DFT results

GGA-PBEsol gives AgAuZnSiS4 in I-4 (ε_biax = +2% in the (001) plane, all other strains zero) (remark: doubtful) a mh* (harmonic average over directions) of 0.320 m₀.
r2SCAN meta-GGA predicts that MgBi2O4 in C2/m (at a pressure of 4.5 GPa) has a mh* (harmonic average over directions) of 0.874 m₀.
GLLB-SC gives GaAlN2 in Cm (biaxial ε∥ = -0.75%, (100) plane) a mh* (harmonic average over directions) of 0.759 m₀.
GGA-PBEsol gives chalcopyrite LiInSe2 in I-42d a mh* (harmonic average over directions) of 0.445 m₀.
SCC-DFTB+LJ (tight binding) gives C18H12 in C2/c (at 1 GPa) (remark: doubtful) a mh* (harmonic average over directions) of 7.887 m₀.
v2-sregTM gives Na2ScBiSe2S2 in P2/m (biaxial ε∥ = +1%, (001) plane) a mh* (harmonic average over directions) of 0.437 m₀ and a median optical transition energy E_med of 4.342 eV.
r2SCAN+D3(BJ)-ATM gives C16H4Cl4N4 in P-1 (biaxial ε∥ = +1%, (010) plane) (remark: doubtful) a mh* (harmonic average over directions) of 1.186 m₀.
TASK gives oxammite (C2H10N2O5) (at a pressure of 8 GPa) (remark: doubtful) a mh* (harmonic average over directions) of 3.166 m₀.
r2SCAN meta-GGA gives cubic perovskite PbHfO3 (remark: doubtful) a mh* (harmonic average over directions) of 0.503 m₀.
DFT-LDA gives GaBN2 in Aem2 (remark: doubtful) a mh* (harmonic average over directions) of 1.171 m₀.
N12 gives MgCuInTe3 in Cm a mh* (harmonic average over directions) of 0.227 m₀.
HSE06+D3(BJ) predicts that C17H10N5O8Se4 in P-1 (remark: doubtful) has a mh* (harmonic average over directions) of 2.250 m₀.
GGA-PBEsol gives Fe2P2O7 in C2/m (remark: doubtful: the gap is so narrow that the bands may be inverted) a mh* (harmonic average over directions) of 5.167 m₀.
r2SCAN meta-GGA gives Ca2Pb2SbPAs2 in P1 a mh* (harmonic average over directions) of 0.442 m₀.
r2SCAN meta-GGA gives MgZnPbTiO6 in R3 (remark: doubtful) a mh* (harmonic average over directions) of 1.898 m₀.
PBEsol+D3(BJ) gives Li2MgCdSb2 in P-4m2 a mh* (harmonic average over directions) of 0.178 m₀.